Computed values

When BaCdSe2O8 (P321) is calculated with r2SCAN, the ΔHf is -1.40 eV/atom.

We ran r2SCAN on FeRhF6 (Fm-3m) and found that its ΔHf is -2.15 eV/atom.

We ran r2SCAN on LaC3N3 (P6_3/m) and found that its ΔHf is -0.25 eV/atom.

When In7Pt2U (I4/mmm) is calculated with r2SCAN, the ΔHf is -0.50 eV/atom.